{"compound": "H-terminated Si(111) with 5.2 H per nm² replaced by Cl", "system": "one impact of a neutral 25 eV Ar atom, normal impact, in-plane distance from the aim point 1.16 Å for Cl (height 2.0 Å) and 1.16 Å for Si (depth 0.1 Å), sample at 0 K, depths referenced to the topmost host atom, negative outward", "method": "r2SCAN molecular dynamics", "remark": "one trajectory, not a mean", "kinetic energy of the slab (at 34.8 fs) [eV]": 8.84, "kinetic energy of the slab (at 43.3 fs) [eV]": 10.26, "kinetic energy of the slab (at 79.4 fs) [eV]": 7.46, "kinetic energy of the slab (at 141 fs) [eV]": 10.03, "kinetic energy of the slab (at 231.5 fs) [eV]": 5.93, "kinetic energy of the slab (at 293.9 fs) [eV]": 6.20}